According to r2SCAN with half a core hole, an O atom (neighbours Zn at 1.88 Å (which has 4 O), Zn at 2.01 Å (4 O), Zn at 2.09 Å (4 O), In at 2.20 Å (5 O)) in InGaZnO₄ in a low-density amorphous state at 5.24 g/cm³ (quenched sample no. 3, free of defects, convolved with a 1 eV broadening function, energies calibrated on the observed peak of ZnO) (remark: not checked against measurements; a learned potential made the glass) has a maximum cross-section σ_max of the 1st of 2 O K-edge absorption peaks of 1.25 Mb and a cross section at the 2nd of 2 maxima in the O K-edge NEXAFS of 0.69 Mb.
According to r2SCAN with a full core hole, an O atom (neighbours In at 2.08 Å (which has 5 O), In at 2.14 Å (6 O), In at 2.18 Å (6 O)) in In-Ga-O in the amorphous phase (In:Ga at. ratio 1:1) (quenched sample no. 1, free of defects, convolved with a 1 eV broadening function, energies calibrated on the observed peak of ZnO) (remark: not checked against measurements; a learned potential made the glass) has a maximum cross-section σ_max of the 1st of 3 O K-edge absorption peaks of 0.80 Mb, a cross section at the 2nd of 3 maxima in the O K-edge NEXAFS of 0.74 Mb and an O K-edge XANES intensity at the top of peak 3 of 3 (as a cross section) of 0.87 Mb.
According to r2SCAN with half a core hole, an O atom (neighbours Ga at 1.88 Å (which has 4 O), In at 2.05 Å (5 O), In at 2.06 Å (5 O); 2.43 Å from the defect) at an O vacancy (charge 0; the missing O was bonded to 3 In and 1 Zn; nearest metals Zn at 1.8 Å, In at 2.1 Å, In at 2.6 Å, In at 2.7 Å and Ga at 3.1 Å) in amorphous 4:2:3 indium-gallium-zinc oxide (broadening of 1 eV, energy axis shifted so the ZnO peak matches experiment) (remark: not checked against measurements; a learned potential made the glass) has a maximum cross-section σ_max of the 1st of 5 O K-edge absorption peaks of 0.69 Mb, a cross section at the 2nd of 5 maxima in the O K-edge NEXAFS of 0.88 Mb, an O K-edge XANES intensity at the top of peak 3 of 5 (as a cross section) of 0.83 Mb, a cross section at the 4th of 5 maxima in the O K-edge XANES of 0.85 Mb and a cross section at the 5th of 5 maxima in the O K-edge XANES of 0.64 Mb.
According to LAK with a full core hole on r2SCAN geometries, an O atom (neighbours Zn at 1.93 Å (which has 4 O), In at 2.18 Å (5 O), In at 2.21 Å (6 O), In at 2.30 Å (5 O)) in amorphous In-Zn oxide (In:Zn = 1:1) (defect-free, quenched sample 1, 1 eV broadening, energy scale calibrated to ZnO's measured peak) (remark: not checked against measurements; a learned potential made the glass) has a maximum cross-section σ_max of the 1st of 4 O K-edge absorption peaks of 1.15 Mb, a cross section at the 2nd of 4 maxima in the O K-edge NEXAFS of 0.84 Mb, an O K-edge XANES intensity at the top of peak 3 of 4 (as a cross section) of 0.55 Mb and a cross section at the 4th of 4 maxima in the O K-edge XANES of 0.46 Mb.
At the r2SCAN with a full core hole level, an O atom (neighbours Zn at 1.91 Å (which has 4 O), Zn at 2.03 Å (5 O), In at 2.16 Å (6 O), Zn at 2.28 Å (5 O)) in amorphous 3:1:1 indium-gallium-zinc oxide (quenched sample no. 1, free of defects, convolved with a 1 eV broadening function, energies calibrated on the observed peak of ZnO) (remark: not checked against measurements; a learned potential made the glass) shows a maximum cross-section σ_max of the 1st of 5 O K-edge absorption peaks of 1.06 Mb, a cross section at the 2nd of 5 maxima in the O K-edge NEXAFS of 0.82 Mb, an O K-edge XANES intensity at the top of peak 3 of 5 (as a cross section) of 0.49 Mb, a cross section at the 4th of 5 maxima in the O K-edge XANES of 0.46 Mb and a cross section at the 5th of 5 maxima in the O K-edge XANES of 0.40 Mb.
At the LAK with a full core hole on r2SCAN geometries level, an O atom (of a hydroxyl; neighbours Ga at 1.85 Å (which has 4 O), Ga at 1.94 Å (5 O); H at 1.008 Å; 1.01 Å from the defect) at interstitial H (charge +1; as a hydroxyl; nearest metals Ga at 2.2 Å, Ga at 2.3 Å, Ga at 2.6 Å, Ga at 2.9 Å and Ga at 2.9 Å) in amorphous Ga2O3 (1 eV broadening, energy scale calibrated to ZnO's measured peak) (remark: not checked against measurements; a learned potential made the glass; includes a lasting rearrangement of the glass) shows a maximum cross section σ_max of the sole O K-edge absorption peak of 1.36 Mb.
According to r2SCAN with a full core hole, an O atom (neighbours Zn at 1.99 Å (which has 4 O), Ga at 2.10 Å (6 O), In at 2.16 Å (6 O), In at 2.23 Å (5 O)) in amorphous 4:1:1 indium-gallium-zinc oxide (quenched sample no. 4, free of defects, convolved with a 1 eV broadening function, energies calibrated on the observed peak of ZnO) (remark: not checked against measurements; a learned potential made the glass) has a maximum cross-section σ_max of the 1st of 2 O K-edge absorption peaks of 1.03 Mb and a cross section at the 2nd of 2 maxima in the O K-edge NEXAFS of 0.73 Mb.
At the LAK with a full core hole on r2SCAN geometries level, an O atom (neighbours In at 2.13 Å (which has 5 O), In at 2.15 Å (6 O), In at 2.23 Å (6 O), In at 2.35 Å (6 O)) in amorphous In₂O₃ (quenched sample no. 1, free of defects, convolved with a 1 eV broadening function, energies calibrated on the observed peak of ZnO) (remark: not checked against measurements; a learned potential made the glass) shows a maximum cross-section σ_max of the 1st of 2 O K-edge absorption peaks of 0.95 Mb and a cross section at the 2nd of 2 maxima in the O K-edge NEXAFS of 0.87 Mb.